DFT results

Formula, Space group, Method, Result
Na₂KPO₃S, Cm, HSE06, calculated smallest direct gap 5.680 eV
MgCdGe₂Bi₂As₂, C2, PET-OMat-S (machine-learned potential), transverse sound velocity v_t of the polycrystalline aggregate 1.548 km s⁻¹; θ_D from the mean sound velocity 165.6 K